Simulation summary

Calculations on 33R-SiC (+1.5% uniaxial strain along [11-20]) with PET-OMat-S (machine-learned potential) yield an energy relative to the unstrained cell of 3.273 meV/atom and a uniaxial stress, positive in tension of 6.554 GPa.
With PBEsol, we obtain for InY3N4 in No. 166 (-2.4% uniaxial strain along [0001]) an energy relative to the unstrained cell of 7.117 meV/atom and a uniaxial stress, positive in tension of -6.596 GPa.